Calculations on a carbon–zinc defect pair (C_{i}–Zn_{Si}) in diamond cubic Si in Fd-3m, no. 227 (net magnetization 1 μB (q = -1), 0 μB (q = -2), metastable geometry for q = -1) with DD-r2SCAN (remark: the same atoms are lower as another defect) yield a generalised configuration coordinate offset ΔQ between the -1 and -2 charge states of 0.91 amu^½ Å and a largest atom displacement on changing charge state, -1/-2 of 0.10 Å.
With HSE, we obtain for a vacancy–tin defect pair (V_{Si}–Sn_{Si}) in low quartz (SiO2) (net magnetization 1 μB (q = -1), 0 μB (q = -2), metastable geometry for q = -2) (remark: the same atoms are lower as another defect; it has rearranged away from the named sites) a generalised configuration coordinate offset ΔQ between the -1 and -2 charge states of 8.77 amu^½ Å and a largest atom displacement on changing charge state, -1/-2 of 1.09 Å.
Calculations on a magnesium–magnesium defect pair (Mg_{Si}–Mg_{Si}) in 4H-SiC (Si h site and Si k site, spin polarization 2 μB at q=0, 3 μB at q=-1, metastable atomic arrangement at q=-1) with DD-r2SCAN (remark: the spin is unsure; may be a broken-symmetry spin state) yield a generalised configuration coordinate offset ΔQ between the 0 and -1 charge states of 0.74 amu^½ Å and a largest atom displacement on changing charge state, 0/-1 of 0.07 Å.
Calculations on a vacancy–zinc defect pair (V_{Ga}–Zn_{Ga}) in indium gallium zinc oxide InGaZnO4 in P2/m, no. 10 (no cation disorder, net spin moment 0 μB in charge state -2 and 1 μB in charge state -3, charge state -2 being a metastable configuration) with r²SCAN (remark: one charge is never the lowest (negative U); may be a broken-symmetry spin state; the pair isn't bound at some charges) yield a generalised configuration coordinate offset ΔQ between the -2 and -3 charge states of 1.29 amu^½ Å and a largest atom displacement on changing charge state, -2/-3 of 0.07 Å.
Calculations on a nitrogen–nitrogen defect pair (N_{O}–N_{O}) in monoclinic HfO2 (O sites with 3 Hf ligands, mean bond length 2.08 Å, and 3 Hf ligands, mean bond length 2.08 Å, net spin moment 0 μB when the charge is 0 and 1 μB when it is -1, metastable geometry at charge -1) with r²SCAN (remark: it has rearranged away from the named sites; one charge is never the lowest (negative U)) yield a generalised configuration coordinate offset ΔQ between the 0 and -1 charge states of 3.77 amu^½ Å and a largest atom displacement on changing charge state, 0/-1 of 0.27 Å.
With HSE, we obtain for substitutional technetium on the titanium site (Tc_{Ti}) in rutile (TiO2) (net magnetization 2 μB (q = -1), 3 μB (q = -2)) (remark: depends on the cell's size) a generalised configuration coordinate offset ΔQ between the -1 and -2 charge states of 2.46 amu^½ Å and a largest atom displacement on changing charge state, -1/-2 of 0.11 Å.
With r²SCAN, we obtain for substitutional tantalum on the gallium site (Ta_{Ga}) in β-Ga2O3 in C2/m, no. 12 (Ga site type: 6 × O at mean 2.00 Å, spin polarization 0 μB at q = +2 and 1 μB at q = +1) (remark: one charge would lose its carrier to a band) a generalised configuration coordinate offset ΔQ between the +2 and +1 charge states of 1.75 amu^½ Å and a largest atom displacement on changing charge state, +2/+1 of 0.13 Å.
Calculations on substitutional technetium on the silicon site (Tc_{Si}) in beta-Si3N4 (net magnetization 2 μB (q = -5), 1 μB (q = -6)) with DD-r2SCAN (remark: an unsure charge correction) yield a generalised configuration coordinate offset ΔQ between the -5 and -6 charge states of 1.35 amu^½ Å and a largest atom displacement on changing charge state, -5/-6 of 0.09 Å.
Calculations on a hydrogen–fluorine defect pair (H_{i}–F_{i}) in wurtzite GaN (net magnetization 1 μB (q = +1), 0 μB (q = 0), metastable geometry for q = 0) with r²SCAN (remark: the same atoms are lower as another defect; one charge would lose its carrier to a band) yield a generalised configuration coordinate offset ΔQ between the +1 and 0 charge states of 5.20 amu^½ Å and a largest atom displacement on changing charge state, +1/0 of 0.56 Å.
Calculations on C on O's site next to a vacancy of O in alpha-Al2O3 in R-3c (net spin 1 μB at charge +1 and 0 μB at charge 0, in a metastable form at charge +1) with HISS yield a generalised configuration coordinate offset ΔQ between the +1 and 0 charge states of 1.53 amu^½ Å and a largest atom displacement on changing charge state, +1/0 of 0.15 Å.
With HSE, we obtain for H interstitial near the amorphous Al2O3/amorphous SiO2 interface (on the a-Al2O3 side, 1.5 Å from interface 1, bonds: 1 O at charge +1, 2 Al at charge -1) (remark: one site in one model; its depth differs with its charge; this method missed its lab check; includes rebonding) a mass-weighted structural difference between the equilibrium geometries in charge states +1 and -1 of 11.1 amu^½ Å.
Calculations on Mg on Ge's site in α-quartz GeO2 in P3121 (net spin 0 μB at charge 0 and 1 μB at charge -1, in a metastable form at charge 0) with r²SCAN (remark: it has rearranged away from the named sites) yield a generalised configuration coordinate offset ΔQ between the 0 and -1 charge states of 10.28 amu^½ Å and a largest atom displacement on changing charge state, 0/-1 of 0.97 Å.
Calculations on a vacancy of O next to a vacancy of O in HfZrO4 in Pc (on the O site with 2 Hf + 1 Zr neighbours at a mean 2.11 Å and the O site with 2 Hf + 2 Zr neighbours at a mean 2.19 Å, net spin 1 μB at charge +3 and 0 μB at charge +2, in a metastable form at charge +3) with HISS (remark: one charge is never the lowest (negative U); the pair isn't bound at some charges) yield a generalised configuration coordinate offset ΔQ between the +3 and +2 charge states of 2.70 amu^½ Å and a largest atom displacement on changing charge state, +3/+2 of 0.11 Å.
Calculations on substitutional carbon on the oxygen site (C_{O}) in hexagonal La2O3 (net magnetization 2 μB (q = +2), 1 μB (q = +1)) with HISS (remark: one charge is never the lowest (negative U)) yield a generalised configuration coordinate offset ΔQ between the +2 and +1 charge states of 3.27 amu^½ Å and a largest atom displacement on changing charge state, +2/+1 of 0.28 Å.
With r²SCAN, we obtain for substitutional titanium on the molybdenum site (Ti_{Mo}) in molybdenite (MoS2) in P63/mmc, no. 194 (net magnetization 1 μB (q = -1), 0 μB (q = -2)) (remark: an unsure charge correction) a generalised configuration coordinate offset ΔQ between the -1 and -2 charge states of 0.35 amu^½ Å and a largest atom displacement on changing charge state, -1/-2 of 0.02 Å.
Calculations on a vacancy–selenium defect pair (V_{As}–Se_{As}) in zinc-blende GaAs in F-43m, no. 216 (net magnetization 1 μB (q = -1), 0 μB (q = -2), metastable geometry for q = -1) with r²SCAN (remark: one charge is never the lowest (negative U); the same atoms are lower as another defect; it has rearranged away from the named sites) yield a generalised configuration coordinate offset ΔQ between the -1 and -2 charge states of 1.60 amu^½ Å and a largest atom displacement on changing charge state, -1/-2 of 0.09 Å.
With HSE, we obtain for substitutional zinc on the yttrium site (Zn_{Y}) in cubic Y2O3 in Ia-3, no. 206 (Y site type: 6 × O at mean 2.28 Å, spin polarization 0 μB at q = -1 and 1 μB at q = -2) (remark: it has rearranged away from the named sites; one charge is never the lowest (negative U)) a generalised configuration coordinate offset ΔQ between the -1 and -2 charge states of 5.97 amu^½ Å and a largest atom displacement on changing charge state, -1/-2 of 0.68 Å.
Calculations on O_i near the m-ZrO2(001)/a-SiO2 interface (distance to interface 1 = 4.1 Å, in a-SiO2, CN(Si) = 2 at q = 0, CN(Si) = 2 at q = -2) with HSE (remark: one site in one model; includes a wider rearrangement of the stack; the defect moves or rebonds away from this site; not converged with the cell's size; its depth differs with its charge; this method missed its lab check; includes rebonding) yield a mass-weighted structural difference between the equilibrium geometries in charge states 0 and -2 of 19.6 amu^½ Å.
With HSE, we obtain for a vacant N site near the interface of Si3N4 on both polar faces of Al0.25Ga0.75N (interface 1, a-Si3N4 on the metal face of Al0.25Ga0.75N(0001), 1.5 Å into the Si3N4, Ga/Si coordination 1/2) (remark: one site in one model; the defect moves or rebonds away from this site; not converged with the cell's size; this method missed its lab check; includes rebonding) a mass-weighted structural difference between the equilibrium geometries in charge states +1 and -1 of 7.9 amu^½ Å.
Calculations on near-interface O interstitial in HfO2/Ge(001) (1.1 Å into the Ge from interface 1, the upper (001) face of Ge against HfO2, bonded to 2 Ge at charge +2, bonded to 1 Ge + 1 Hf at charge -2) with HSE (remark: one site in one model; a metastable level; includes a wider rearrangement of the stack; not converged with the cell's size; this method missed its lab check; includes rebonding) yield a mass-weighted structural difference between the equilibrium geometries in charge states +1 and 0 of 15.1 amu^½ Å.
Calculations on substitutional gold on the magnesium site (Au_{Mg}) in B1 MgO (net magnetization 0 μB (q = +3), 1 μB (q = +2)) with HSE yield a generalised configuration coordinate offset ΔQ between the +3 and +2 charge states of 1.54 amu^½ Å and a largest atom displacement on changing charge state, +3/+2 of 0.22 Å.
With HSE, we obtain for Zn substituting for Hf near the a-HfO2/a-InGaZn4O7 interface (layer: amorphous HfO2, distance from interface 2: 1.9 Å, bonded atoms: 8 O) (remark: one site in one model; includes a wider rearrangement of the stack; involves a charge at which the stack's own anions bond to each other; not converged with the cell's size; this method missed its lab check; includes rebonding) a mass-weighted structural difference between the equilibrium geometries in charge states 0 and -2 of 19.9 amu^½ Å.